DFT results

Task: estimate the r2SCAN ΔSCF result for an O atom (neighbours Zn at 1.87 Å (which has 4 O), Ga at 1.91 Å (3 O), Zn at 2.00 Å (4 O), Zn at 2.14 Å (5 O); 2.58 Å from the defect) at an O vacancy holding one H (charge -1; as H on metal; the missing O was bonded to 1 Ga and 3 Zn; nearest metals Zn at 1.7 Å, Ga at 1.9 Å, Zn at 1.9 Å, Zn at 2.0 Å and Zn at 3.5 Å) in amorphous Ga-Zn oxide (Ga:Zn = 1:2) (remark: not checked against measurements; a learned potential made the glass; it may ionize in a larger cell; metals trap two of the electrons, and in HSE06 such forms are almost never as stable as charge +1; without the cell's charged background, about 0.2 eV higher per unit of positive charge).
Answer: core-electron binding energy shift ΔCEBE of O 1s from the O mean in the defect-free film -0.48 eV

Task: estimate the r2SCAN molecular dynamics result for the Te recoil in Sb₂Te₃ (tetradymite structure, 6-fold coordinated by Sb, 140-atom supercell at 0 K, r2SCAN+rVV10 lattice constants, recoil ~3° from [112̄0] and 45° from a bond direction, impact parameter 0.2 Å with the Te atom 4.3 Å ahead, single trajectory at 22.6 eV recoil energy).
Answer: PKA kinetic energy at t = 6.85 fs 22.26 eV, PKA kinetic energy at t = 10.74 fs 21.74 eV, PKA kinetic energy at t = 16.67 fs 20.46 eV, PKA kinetic energy at t = 24.96 fs 17.75 eV, PKA kinetic energy at t = 36.4 fs 13.22 eV and PKA kinetic energy at t = 55.67 fs 1.53 eV

Task: estimate the ωB97M-V/SMD//B3LYP-D4 result for NH₂O⁻ attack on a Si(OSiH₃)₂(OH)-OSiH₃ cluster representing SiO₂ with Si–O bond rupture in aqueous medium (1 M etchant, 3 more waters treated explicitly, associative channel) (remark: this method missed its lab check).
Answer: ΔG(separated reactants → adduct Int2) at 25 °C 17.5 kJ mol⁻¹

Q: What does HSE06 on r2SCAN geometries give for a Zn atom (bonded to 5 O; 3.61 Å from the defect) at interstitial H (charge +1; as a hydroxyl; nearest metals Zn at 2.4 Å, Zn at 2.4 Å, In at 2.5 Å, In at 2.6 Å and In at 2.7 Å) in amorphous In-Ga-Zn oxide (In:Ga:Zn = 2:1:3) (remark: such values missed their lab check; a learned potential made the glass)?
A: The ⁶⁷Zn C_Q is -9.9 MHz.

Task: estimate the r2SCAN on HSE06 geometries result for barium replacing hafnium complexed with an oxygen-site vacancy in baddeleyite-type HfO₂ (charge -1, spin 1/2, on the O site with 3 Hf at a mean 2.08 Å, about C1 symmetry, nucleus: O with 3 Hf at 2.06 to 2.17 Å, 3.71 Å from the atom with the most spin).
Answer: eQV_zz/h at the ¹⁷O nucleus 1.60 MHz and net spin within the atom's Voronoi cell 0.034 electrons

Q: What does r2SCAN on HSE06 geometries give for nitrogen replacing oxygen complexed with nitrogen replacing oxygen in m-ZrO₂ (charge +3, spin 1/2, on the O site with 3 Zr at a mean 2.09 Å and the O site with 3 Zr at a mean 2.09 Å, about C1 symmetry, nucleus: O with 4 Zr at 2.10 to 2.39 Å, 2.72 Å from the atom with the most spin) (remark: in a test radical the isotropic part was over 25% off the all-electron value)?
A: The ¹⁷O isotropic hyperfine coupling constant is -4.05 MHz and the ¹⁷O dipolar hyperfine coupling T (A∥ = a_iso + 2T) is -1.59 MHz.

Q: What does B2GP-PLYP-D3(BJ)//ωB97X-D3(BJ) give for the gas-phase ion-pair formation e⁻ + SbCl2(NEtMe) → SbCl2⁻ + NEtMe⁺ (rearranged) + e⁻ (remark: not checked against measurements; a ground state's spin is unsure)?
A: The minimum energy thermochemically required for the reaction at 0 K is 5.78 eV.

Q: What does RPBE//rev-vdW-DF2 give for Ru(C6H6)(chd) adsorbed on Ru(10-15) precovered with 5.9 O per nm² (1.69 nm² cell, chd: 1,3-cyclohexadiene) (remark: the same calculation in rev-vdW-DF2 missed its lab check on clean surfaces; the layer rearranges into a higher form than its reference, and a lower one may exist; an adsorbate's ring lies on the surface, and has nearly left its metal; the search may have missed a lower arrangement of the layer)?
A: The adsorption energy, with more negative values meaning stronger binding is -0.05 eV.

Q: What does rev-vdW-DF2 give for the reaction Mo((CH3)3CN)(N(CH3)2)2* → Mo((CH3)3CN)(N(CH3)2)* + N(CH3)2* on Si-terminated Mo5Si3(110) (remark: this method puts whole depositions too far uphill; a ligand is bound by another atom than usual)?
A: The reaction energy with each species adsorbed separately is -1.32 eV.

Task: estimate the ωB97M-V/SMD//B3LYP-D4 result for the aqueous cleavage of the Si-O bond of Si(CH3)2-O in the ring Si(CH3)2O(SiH2O)3 (a cluster model of a low-k organosilicate) by acid hydrolysis with H3O⁺ (1 M etchant, 3 more waters treated explicitly, associative channel) (remark: this method missed its lab check; in ωB97M-V/SMD it lies below a neighboring minimum, so is no barrier from that side; probably too high, as the hydronium must stay beside the bond).
Answer: ΔG(separated reactants → TS2) for Si–O bond cleavage with transfer of hydrogen at 25 °C 98.6 kJ mol⁻¹

Q: What does r2SCAN+rVV10//rev-vdW-DF2 give for the reaction Cu(P(CH3)3)(acac)* → Cu(P(CH3)3)* + acac* on Al-terminated θ-CuAl2(001) precovered with 8.2 O per nm² (1.83 nm² cell, acac: acetylacetonate) (remark: the same calculation in rev-vdW-DF2 missed its lab check on clean surfaces' barriers; the layer has a lower arrangement that the search missed; the saddle has no imaginary mode on a rigid slab; the surface itself rearranges; counts from the reactant's rearranged layer; the search may have missed a lower arrangement of the layer; the saddle is mainly another motion than the bond's breaking; it binds differently on the clean surface; the clean surface's cell may differ in width; the clean surface's value is doubtful)?
A: The ΔETS relative to the clean surface (gas-phase reference for both) is -0.46 eV.

Task: estimate the BEEF-vdW on rev-vdW-DF2 geometries result for an ordered monolayer of the sulfonic acid C10H5F17O3S (R-SO3H → RSO3* + H*, R = 1H,1H,2H,2H-perfluorodecyl, H* on a surface anion) on rutile TiO₂, clean (110) surface (remark: not checked against measurements; sensitive to the slab's thickness; a small difference, which magnifies errors).
Answer: incremental reaction energy per added molecule (2.09 → 2.61 nm⁻², negative if exothermic) -2.3 eV and incremental reaction energy per added molecule (2.61 → 3.49 nm⁻², negative if exothermic) -1.1 eV

Task: estimate the transition-state theory on r2SCAN+rVV10 result for the reaction Si-O + CH3OH → Si-OCH3 + H-O of one molecule with one Si-O bond in OSG network (SiCOH) of composition Si₃₀C₁₀O₅₅H₃₀ with a third as many CH3 groups as silicon atoms (attack at the Si of one SiO4 unit, 1.62 Å bond taken as typical, leaving O shared by 2 Si with a bridging angle of 136°) (remark: not checked against measurements; the glass is a bond-switching model; the highest of 2 saddles; no tunnelling or back reaction).
Answer: pre-exponential factor including the ZPE term at 25 °C (log10 of the value in s⁻¹) 13.8, log10 of the rate constant in s⁻¹ from the pre-reaction complex at 400 °C 1.3, reaction rate per bond at 400 °C in equilibrium with a gas reservoir at 1 bar (log10 of the value in s⁻¹) -7.6, pre-exponential factor including the ZPE term at 400 °C (log10 of the value in s⁻¹) 12.7, log10 of the rate constant in s⁻¹ from the pre-reaction complex at 900 °C 5.8 and reaction rate per bond at 900 °C in equilibrium with a gas reservoir at 1 bar (log10 of the value in s⁻¹) -2.7

Task: estimate the rev-vdW-DF2//r2SCAN+rVV10 result for the etch step Br2(g) → Br (on 1 N and 1 Si) + Br (on 1 Si) (Br2 breaking its Br-Br bond) on uncovered (0001) surface of beta-phase Si₃N₄ (in-plane cell area of 1.50 nm²) (remark: not checked against measurements; the surface is metastable, as it has a lower form).
Answer: E_ads of the reactant (negative if bound) -1.47 eV, energy of the product state with respect to the non-interacting reactants -1.72 eV and reaction energy of the same dissociation, from separated reactants to the lowest product found (bonding may differ from the equation) -2.17 eV

Task: estimate the rev-vdW-DF2 result for H₂O₂* dissociation to 2 OH* on Ir(111) with 1.9 ethylcyclopentadienyl (EtCp) per nm² (A = 1.61 nm²).
Answer: dTS(O–O) of the breaking bond 1.60 Å, magnitude of the imaginary vibrational wavenumber at the saddle point, slab kept rigid 338 cm^-1, net charge on the adsorbate at the saddle point (Bader partitioning) -0.16 e and zero-point vibrational energy correction to the forward reaction barrier -0.03 eV

Task: estimate the B3LYP-D4/C-PCM result for NH₃-facilitated water attack on cluster-modeled SiGe (Si(GeH₃)₂(OH)-GeH₃) with Si-Ge bond rupture in an aqueous medium (3 more waters included explicitly, 1 mol dm⁻³ etchant, proceeds directly with no adduct) (remark: this method missed its lab check; ωB97M-V's barriers for Ge and SiGe are far above those from measured etch rates).
Answer: Gibbs energy change at 25 °C on going from the structure at the foot of the ωB97M-V barrier to the one at its top 68.6 kJ mol⁻¹